Simulation summary

Crystal  Symmetry  Theory  Result
Cu3 Ga4 Zr2  Cmce, orthorhombic  DFT-r2SCAN  cell volume per atom 15.4 Å³ per atom
Hf1 Sc2  Cm, monoclinic  DFT-r2SCAN  scandium 3d density of states at the Fermi energy per eV per scandium atom 0.76; hafnium 5d density of states at the Fermi energy per eV per hafnium atom 0.62
Ca2 Ir1 O6 Zn1  C2/m, monoclinic  r²SCAN shifted to the HSE06 gap  computed onset–gap separation (E_onset − E_gap) 0.25 eV; direct absorption edge (α = 10 μm⁻¹) 2.17 eV; optical absorption coefficient for vertical transitions at a wavelength of 589 nm 5.2 per μm; ideal solar conversion efficiency of a 0.5 micron thick PV cell without phonon-assisted absorption 20.0 %
Nb2Fe3Zn  P63/mmc  DFT-r2SCAN  plasma frequency ω_p 2.71 eV; v_F,rms 2.21 ×10⁵ m/s; figure of merit ρ_0λ 16.1 ×10⁻¹⁶ Ω m²; min. plasma freq. 2.30 eV; highest plasma frequency ω_p in any direction 2.90 eV; product of resistivity and electron mean free path along the most favourable axis 14.4 ×10⁻¹⁶ Ω m²